Computed values

HgZn8Fe3(PO4)8 (space group P-1) / r2SCAN+U / V/N 12 A^3/atom
DyTiO3Cl (space group #12) / HSE06 (remark: 4f levels left out) / calculated smallest direct gap 4.95 eV
KAgP2O6(110) surface (space group #14) / r2SCAN / E_surf 0.3 J/m²
Ru4Rh5 (space group #139) / r2SCAN / bulk elastic modulus 303 GPa